Computed values

formula, symmetry, system, functional, result
Heusler Co2FeGe, -, -, rev-vdW-DF2, density of states within about 0.4 eV of the Fermi energy 1.188 states/eV per atom; largest single-site spin moment (m_max) 2.775 μB
BiIn7Au4, No. 215, "Cd_In (site 1 of 3), substituted fraction x = 1/14", SG4, density of states within about 0.4 eV of the Fermi energy 0.340 states/eV per atom
Ta14AuS2, R-3, "Te substituting for S, 1 in 4", OFR2, density of states within about 0.4 eV of the Fermi energy 0.674 states/eV per atom
PtCo5MoTa, No. 38, "Nb_Ta, substituted fraction x = 1/4", BEEF-vdW, density of states within about 0.4 eV of the Fermi energy 0.877 states/eV per atom; degree of spin polarisation around E_F -12.37 %; total spin moment per cell 8.425 μB; largest single-site spin moment (m_max) 0.621 μB
InAu2Pd, No. 119, "neutral Pd_In, supercell of 32 atoms", r²SCAN+SOC, density of states within about 0.4 eV of the Fermi energy 0.340 states/eV per atom
ordered PtSSe0.75Te0.25, No. 6, "neutral V_Pt (site 3 of 4), supercell of 24 atoms", HSE06+D3(BJ), density of states within about 0.4 eV of the Fermi energy 0.137 states/eV per atom
SrMg2Pt, R3m, "In substituting for Mg (site 2 of 2), 12.5% In", r²SCAN+SOC, density of states within about 0.4 eV of the Fermi energy 0.509 states/eV per atom
GaPd2Mg, No. 225, "neutral Ga_Mg, supercell of 32 atoms", HSE06, density of states within about 0.4 eV of the Fermi energy 0.281 states/eV per atom
Ni7GeSb2P2, I4/mmm, "Al substituting for Ge, 1 in 4", rev-vdW-DF2, density of states within about 0.4 eV of the Fermi energy 0.419 states/eV per atom
PdPt2RuLa6, No. 146, "neutral V_Pt (next to 6 La and 1 Ru), supercell of 30 atoms", r2SCAN, density of states within about 0.4 eV of the Fermi energy 0.848 states/eV per atom
Ti2STe3, Pm, "Sb substituting for Te (site 2 of 3), 1 in 12", vdW-DF-cx, density of states within about 0.4 eV of the Fermi energy 0.464 states/eV per atom
Mg6La2Ge3, P-62m, -, TM, density of states within about 0.4 eV of the Fermi energy 0.231 states/eV per atom
ordered ZrIrCuAl0.75Ga0.25, No. 215, -, PBEsol, density of states within about 0.4 eV of the Fermi energy 0.609 states/eV per atom; formation energy referenced to the F-43m phases of ZrIrCuAl and ZrIrCuGa -0.868 meV per atom
Ti8HfNi9, No. 157, -, WC, density of states within about 0.4 eV of the Fermi energy 1.181 states/eV per atom
V2TiSe6, -, "Bi_V in a sheet, substituted fraction x = 1/6", PBEsol, density of states within about 0.4 eV of the Fermi energy 0.567 states/eV per atom; degree of spin polarisation around E_F -4.19 %; total spin moment per cell 0.748 μB; largest single-site spin moment (m_max) 0.561 μB
Al5PtMg, No. 123, "Zn_Al (11-fold site), substituted fraction x = 1/20", r²SCAN+SOC, density of states within about 0.4 eV of the Fermi energy 0.315 states/eV per atom